Simulation summary

When O6SSrTe [R3] is calculated with rVV10, the calculated band gap Eg is 2.14 eV.

When Li2LaBiSe2S2 [P2/m] is calculated with LDA, the calculated band gap Eg is 1.18 eV.

We ran GGA-PBEsol on Sn4P5N3 [R3] and found that its calculated band gap Eg is 0.00 eV.

We ran HSEsol on TaAs [R3m] and found that its calculated band gap Eg is 0.00 eV.

When ordered Sn0.25Ge0.75Se0.25Te0.75 [Pm] (-0.5% (001) biaxial strain) is calculated with r2SCAN+rVV10+SOC, the calculated band gap Eg is 0.24 eV.

When Ag3AuP2Sb2Sr4 [Imm2] is calculated with HSE12s, the calculated band gap Eg is 0.00 eV.

When ordered Ga0.75Al0.25P [Pmm2] is calculated with HSE, the calculated band gap Eg is 2.30 eV.

When HgIn4SSb4 [R3m] is calculated with HSE, the calculated band gap Eg is 0.18 eV.

When TaV3In2C2 [P3m1] is calculated with r²SCAN, the calculated band gap Eg is 0.00 eV.

We ran BLYP on AlGaN3Y [P63mc] and found that its calculated band gap Eg is 2.20 eV.

We ran HSE on TlMgGaI2Br4 [C2] and found that its calculated band gap Eg is 2.76 eV.

When LiNSr2Te [P4/mmm] is calculated with HSE, the calculated band gap Eg is 0.98 eV.

We ran r²SCAN on AuPdSi2Sr [I-4m2] (uniaxial [110] strain of -1.2%) and found that its calculated band gap Eg is 0.00 eV.

We ran revTPSS on ordered Sn0.25Ge0.75Se0.75Te0.25 [Pm] (-0.8% (001) biaxial strain) and found that its calculated band gap Eg is 0.47 eV.

We ran TASK on ordered AuAlSTe0.5Se0.5 [P1] and found that its calculated band gap Eg is 2.84 eV.

We ran r2SCAN+rVV10 on CoFeSiTa [F-43m] and found that its calculated band gap Eg is 0.00 eV.

We ran HSE12+SOC on AgSe3SrY [Cmcm] and found that its calculated band gap Eg is 2.38 eV.

When TiNi2Si2 [Fmmm] is calculated with HSE, the calculated band gap Eg is 0.00 eV.

When Ca2EuIn3La3Zn3 [Imm2] is calculated with HSE, the calculated band gap Eg is 0.00 eV.

We ran HSE on BGaNP [Pmc21] and found that its calculated band gap Eg is 1.39 eV.

When CaI4Tl2 [C2/m] (uniaxial [010] strain of -1.2%) is calculated with HSE, the calculated band gap Eg is 3.14 eV.

We ran LDA on Ba2O5Sb2 [P21/c] and found that its calculated band gap Eg is 1.48 eV.

We ran HSE on MnAl2 [P6/mmm] (remark: not the ground state) and found that its calculated band gap Eg is 0.00 eV.

We ran LDA on ClPSe [P3m1] (constrained to the AsSeCl lattice) and found that its calculated band gap Eg is 0.67 eV.